{"compound": "Cu", "space_group": "Fm-3m, cubic", "system": "diffusion of the Mo_{Cu}-V_{Cu} complex, path: the lowest for long-range travel", "method": "RPBE", "migration energy [eV]": 0.89}